Computed values

H at an interstitial site paired with a Ca atom occupying a La lattice site in rhombohedral perovskite AlLaO$_{3}$ (charge 0, C1 symmetry, local vibrational mode: the 2nd highest of 3, a bend or wag of H across its bond to O) was studied in r2SCAN meta-GGA, where its mode frequency (harmonic) equals 1110 cm-1.
Within RPBE at r2SCAN's lattice, a S atom occupying an O lattice site paired with a N atom occupying an O lattice site in ZnO (charge -1, C1 symmetry, local vibrational mode: the highest of 4) (remark: its lab check passed, but had no case like this) is found to have a mode frequency (harmonic) of 664 cm-1.
An O-site vacancy paired with a N atom occupying an O lattice site in cuprite Cu$_{2}$O (charge 0, Cs but nearly C2v symmetry, local vibrational mode: the highest of 3) was studied in HSE06 at r2SCAN's lattice (remark: its lab check passed, but had no case like this), where its mode frequency (harmonic) equals 720 cm-1.
The band of the bend of OH bonded to Al (mixed with the motion of the slab's own bonds; the lower in wavenumber of 2 such; one mode per cell) at the reacting site before the step Al-O-H* + HfCl4 → Al-O-HfCl3* + HCl (earlier: AlMe3 monomer binds at O-H and loses Me as CH4, then H2O replaces the grafted group's Me with OH, releasing CH4 (twice)) on α-cristobalite SiO2(101) with 4.9 single silanols per nm² (1.6 nm² cell) was studied in r2SCAN+rVV10 (remark: such values missed their lab check in r2SCAN+rVV10; less sure, as it couples to atoms that were held), where its harmonic normal-mode frequency equals 701 cm-1.
The band of the skeletal bend at C bonded to three C and Ru (mixed with the skeletal bend at CH bonded to two C and Ru; the 3rd highest in wavenumber of 4 such; 2 modes per cell) at the reacting site after the step Ru(EtCp)2 → C14H17Ru* + H* (Ru(EtCp)2 dissociates at a C-H bond of an ethyl's CH3) on Ir(111), with a quarter layer of O in fcc hollows (2×2) (1.0 nm² cell) was studied in DFT (PBEsol) (remark: such values missed their lab check in r2SCAN+rVV10; the product may have lower forms), where its ω$_{harm}$ (intensity-weighted mean) equals 587 cm-1.
The band of the C-H stretch of CH2 bonded to C and Ga (mixed with the C-H stretch of CH3 bonded to C; the higher in wavenumber of 2 such; one mode per cell) at the reacting site after the step O-H* + GaEt3 → O-GaEt2* + C2H6 on hydroxylated monoclinic HfO$_{2}$(-111) slab carrying 2.3 bridging and 2.3 terminal OH groups per square nanometer (simulation cell of 1.3 nm²) was studied in rev-vdW-DF2 (remark: such values missed their lab check in r2SCAN+rVV10; the product may have lower forms), where its harmonic normal-mode frequency equals 2943 cm-1.
The band of the umbrella of CH3 bonded to Si (3 modes per cell) at the reacting site after the step SiMe3(NMe2) → SiMe3* + NMe2* on bare Ag(111) (1.2 nm² cell) was studied in rev-vdW-DF2 (remark: such values missed their lab check in r2SCAN+rVV10; the product may have lower forms), where its ω$_{harm}$ (intensity-weighted mean) equals 1225 cm-1.
Within rev-vdW-DF2, the band of the O-H stretch of hydrogen-bonded OH bonded to two Al and Ru (the higher in wavenumber of 2 such; one mode per cell) at the reacting site after the step O-H* + Ru(EtCp)2 → O-Ru(EtCp)* + EtCpH on hydroxylated α-Al2O3(0001), with 15.3 bridging OH per nm² (1.4 nm² cell) (remark: such values missed their lab check in r2SCAN+rVV10; the product may have lower forms) is found to have a harmonic normal-mode frequency of 3475 cm-1.
B on Si's site next to a vacancy of C in 4H-SiC (space group P63mc) (4H polytype, charge 0, Cs symmetry, local vibrational mode: the highest of 2, mostly of atoms other than the defect's B, in a phonon gap) was studied in r2SCAN meta-GGA (remark: its lab check passed, but had no case like this), where its mode frequency (harmonic) equals 713 cm-1 and its harmonic LVM frequency for ¹⁰B instead of ¹¹B at the defect B site equals 714 cm-1.
Within r2SCAN+rVV10, the band of the antisymmetric N-H stretch of weakly hydrogen-bonded NH2 bonded to Si (one mode per cell) at the reacting site before the step N-HfCl(NH2)2* + NH3 → N-Hf(NH2)3* + HCl (earlier: HfCl4 binds at N-H and loses Cl as HCl, then NH3 replaces the grafted group's Cl with NH2, releasing HCl (twice)) on β-Si$_{3}$N$_{4}$(0001) covered with NH$_{2}$ (6.0 nm⁻²) and NH (6.0 nm⁻²) (simulation cell of 1.5 nm²) (remark: such values missed their lab check in r2SCAN+rVV10) is found to have a harmonic normal-mode frequency of 3591 cm-1 and a harmonic wavenumber after deuteration (H → D) of 2645 cm-1.
Within rev-vdW-DF2, the band of the Zn-O stretch of O bonded to two Ga and two Zn (mixed with the Zn-C stretch of CH2 bonded to C and Zn; one mode per cell) at the reacting site after the step O-H* + ZnEt2 → O-ZnEt* + C2H6 on amorphous InGaZnO4 with 6.9 OH per nm² (1.2 nm² cell) (remark: such values missed their lab check in r2SCAN+rVV10; one small patch, and a learned potential made the glass; the product may have lower forms) is found to have a harmonic normal-mode frequency of 555 cm-1.
H at an interstitial site paired with an O-site vacancy in bromellite (BeO) (charge -1, Cs symmetry, local vibrational mode: the 2nd highest of 3) was studied in HSE06 at r2SCAN's lattice, where its mode frequency (harmonic) equals 1695 cm-1.
A Sb atom occupying a Si lattice site paired with a B atom occupying a Si lattice site in zinc-blende SiGe (an ordered alloy, charge 0, Cs symmetry, local vibrational mode: the highest of 3) was studied in RPBE at r2SCAN's lattice, where its harmonic frequency calculated in the 64-atom host supercell with one k-point equals 568 cm-1.
Within r2SCAN+rVV10, the band of the bend of OH bonded to Si (one mode per cell) at the reacting site after the step O-H* + Hf(NEtMe)4 → O-Hf(NEtMe)3* + HNEtMe on Si(100)-(2×1), with one OH and one H on each dimer, and every OH on the same side of the row (1.2 nm² cell) (remark: the product may have lower forms) is found to have a harmonic normal-mode frequency of 1091 cm-1 and a harmonic wavenumber after deuteration (H → D) of 784 cm-1.
A Sn atom occupying a Ga lattice site paired with a Be atom occupying a Ga lattice site in GaAs (charge 0, Cs symmetry, local vibrational mode: the highest of 3) was studied in RPBE at r2SCAN's lattice, where its harmonic frequency calculated in the 64-atom host supercell with one k-point equals 519 cm-1.
Within DFT (PBEsol), O on S's site in 2H-MoS2 (space group P63/mmc) (2H polytype, at the measured lattice, charge 0, C3v symmetry, local vibrational mode: the highest of 3) is found to have a mode frequency (harmonic) of 542 cm-1.
Within rev-vdW-DF2, the band of the rock of CH3 bonded to Si (the 3rd highest in wavenumber of 3 such; one mode per cell) at the reacting site before the step SiMe3* → SiMe2* + Me* (earlier: SiMe3(NMe2) dissociates at its bond to NMe2) on adsorbate-free Al(111) (simulation cell of 1.1 nm²) (remark: such values missed their lab check in r2SCAN+rVV10) is found to have a harmonic normal-mode frequency of 657 cm-1.
The band of the in-plane vibration of H bonded to three Ru (2 modes per cell) at the reacting site after the step Et* → CH2=CH2* + H* (earlier: Et is adsorbed alone) on bare Ru(0001) (1.0 nm² cell) was studied in DFT (PBEsol) (remark: such values missed their lab check in r2SCAN+rVV10; the product may have lower forms), where its ω$_{harm}$ (intensity-weighted mean) equals 872 cm-1.
Within r2SCAN+rVV10, the band of the rock of CH3 bonded to C (mixed with the rock of CH3 bonded to N; C-C stretch of CH3 bonded to C; the highest in wavenumber of 3 such; 5 modes per cell) at the reacting site after the step Hf(NEtMe)4 → Hf(NEtMe)3* + NEtMe* on bare Ge(100), with buckled dimers (p(2×2)) (1.3 nm² cell) (remark: the product may have lower forms) is found to have an ω$_{harm}$ (intensity-weighted mean) of 1063 cm-1 and a harmonic wavenumber after deuteration (H → D) of 852 cm-1.
Within DFT (PBEsol), the band of the rock of CH3 bonded to Al (the lower in wavenumber of 2 such; one mode per cell) at the reacting site after the step AlMe2(OiPr) → AlMe(OiPr)* + Me* on adsorbate-free Mo(110) (simulation cell of 1.1 nm²) (remark: such values missed their lab check in r2SCAN+rVV10; the product may have lower forms) is found to have a harmonic normal-mode frequency of 594 cm-1.
Within PBEsol at r2SCAN's lattice, H at an interstitial site paired with a substitutional S impurity in C (space group Fd-3m, cubic) (charge +1, C3v symmetry, local vibrational mode: the 2nd highest of 2, a bend or wag of H across its bond to S, 2-fold degenerate) is found to have a mode frequency (harmonic) of 1923 cm-1.
Within rev-vdW-DF2, the band of the C-H stretch of CH3 bonded to N (the 4th highest in wavenumber of 6 such; 2 modes per cell) at the reacting site after the step Hf(NMe2)4 → Hf(NMe2)3* + NMe2* on bare AlN(10-10) (simulation cell of 0.9 nm²) (remark: the product may have lower forms) is found to have an ω$_{harm}$ (intensity-weighted mean) of 2934 cm-1.
H at an interstitial site paired with a Be atom occupying a Ga lattice site in CuAu-I ordered GaInAs$_{2}$ (In and Ga in alternate (001) planes (the real alloy is mostly random), charge 0, Cs symmetry, local vibrational mode: the 3rd highest of 6) was studied in r2SCAN meta-GGA (remark: the cell may be too small; less sure, as it changed much with one k-point), where its mode frequency (harmonic) equals 506 cm-1 and its ω$_{harm}$ (defect H → D) equals 503 cm-1.
F on O's site next to Si on Ge's site in α-quartz GeO2 (space group P3121) (charge +1, C1 symmetry, local vibrational mode: the 2nd highest of 9) was studied in PBEsol at r2SCAN's lattice (remark: its lab check passed, but had no case like this; may lie within the host's longitudinal optical band), where its mode frequency (harmonic) equals 1005 cm-1.
Within r2SCAN meta-GGA, a Li atom occupying a Ga lattice site paired with a B atom occupying a Ga lattice site in GaN (charge -2, C1 symmetry, local vibrational mode: the 7th highest of 8 found about its light atoms, in a phonon gap) (remark: its lab check passed, but had no case like this; further local modes may be missing) is found to have a mode frequency (harmonic) of 466 cm-1 and a harmonic LVM frequency for ¹⁰B instead of ¹¹B at the defect B site of 469 cm-1.
Within PBEsol at r2SCAN's lattice, Si on Zr's site next to a vacancy of O in monoclinic ZrO2 (space group P21/c) (charge +2, at a 4-fold site of O and a 3-fold site of O, C1 symmetry, local vibrational mode: the highest of 2, mainly a stretch of O-Si) (remark: its lab check passed, but had no case like this; may lie within the host's longitudinal optical band) is found to have a mode frequency (harmonic) of 816 cm-1.